{"compound": "low-cristobalite SiO2 (101) facet carrying trimethylsilyloxy groups at 2.4/nm² and OH at 2.4/nm²", "system": "intact adsorbed AlEt3, coverage 0.61 per nm²", "method": "r2SCAN on r2SCAN+rVV10 geometries", "remark": "one of several forms of this termination", "shift of the vacuum level by the adsorbate (relative to the adsorbate-free surface) [eV]": 0.43}